First-principles data

Formula; Case; Theory; Remark; Net s spin on the atom (in its PAW sphere) [electrons]
a-InGaZnO4 (cooling rate 270 K/ps); "H atom (neighbours Zn at 1.68 Å (which has 4 O), Zn at 1.70 Å (4 O); nearest O at 2.40 and 2.42 Å) at interstitial H (charge 0; as H on metal; nearest metals Zn at 1.7 Å, Zn at 1.7 Å, Zn at 2.6 Å, Zn at 2.7 Å and Zn at 3.0 Å)"; HSE06 on r2SCAN geometries; "a learned potential made the glass; this form is never the stable one in HSE06"; 0.166